Calculated properties

Q: What does r2SCAN give for tetragonal ZnRh2LaSi (space group P4/nmm)?
A: The electronic density of states near the Fermi level (within about 0.4 eV) is 0.416 states/eV per atom.

Task: estimate the PBEsol result for Co substituting for Pt (14-fold site) in CaSc2Pt3 (space group P4/mmm) (1 in 12).
Answer: electronic density of states near the Fermi level (within about 0.4 eV) 0.520 states/eV per atom

Q: What does HSE12s give for Ru substituting for Fe in SrSc2FeO6 (space group R-3) (1 in 4)?
A: The electronic density of states near the Fermi level (within about 0.4 eV) is 0.103 states/eV per atom, the DOS spin polarization near EF is 100 %, the net μ_spin per cell is 16 μ_B and the maximum site-projected spin moment is 4.020 μ_B.

Q: What does OFR2 give for a substitutional Zn impurity at the Ga site (Zn_{Ga}) in hexagonal GaAuSc (space group P-62m) (16.7% Zn) (remark: doubtful)?
A: The electronic density of states near the Fermi level (within about 0.4 eV) is 0.352 states/eV per atom.

Task: estimate the LDA result for a neutral C interstitial in Zr3CN2 (space group P-6m2) (36-atom cell).
Answer: electronic density of states near the Fermi level (within about 0.4 eV) 0.277 states/eV per atom

Task: estimate the rSCAN result for cubic Laves phase Co2Ti.
Answer: electronic density of states near the Fermi level (within about 0.4 eV) 1.321 states/eV per atom

Q: What does r2SCAN give for N substituting for O (next to 2 Ti and 1 W) in WTiO4 (space group I-4m2) (25% N)?
A: The electronic density of states near the Fermi level (within about 0.4 eV) is 0.457 states/eV per atom.

Q: What does GAM give for a neutral Co-site vacancy (V_{Co}) (6-fold site) in tetragonal NiCo5S8 (space group I-4m2) (28-atom cell)?
A: The electronic density of states near the Fermi level (within about 0.4 eV) is 0.727 states/eV per atom.

Task: estimate the HSE03 result for a neutral Co vacancy in Ru2CoNi3Al6 (space group P3m1) (48-atom cell).
Answer: electronic density of states near the Fermi level (within about 0.4 eV) 0.368 states/eV per atom

Q: What does HSE06 give for orthorhombic Al5Pt2Co2Ru (space group Amm2)?
A: The electronic density of states near the Fermi level (within about 0.4 eV) is 0.210 states/eV per atom.

Q: What does SCAN+rVV10 give for Sr6N2OF3 (space group C2/m)?
A: The electronic density of states near the Fermi level (within about 0.4 eV) is 0.256 states/eV per atom.

Task: estimate the HSE06 result for a neutral As-site vacancy (V_{As}) in hexagonal Fr3As (space group P63/mmc) (24-atom cell).
Answer: electronic density of states near the Fermi level (within about 0.4 eV) 0.344 states/eV per atom